Computed values

Task: estimate the r2SCAN+U shifted to the HSE06 gap result for NbMnO4 (No. 12).
Answer: n_∞ 2.15, electronic part of the relative permittivity (ε_el) 4.62, index of refraction at 589 nm 2.28, long-wavelength birefringence 0.163, Δn(589 nm) 0.350 and lowest photon energy with direct absorption coefficient α_dir ≥ 1 μm⁻¹ 2.55 eV

Task: estimate the r2SCAN+rVV10 result for C12H12HoNaO12 (No. 20).
Answer: hole eff. mass (c direction) 1.0 m₀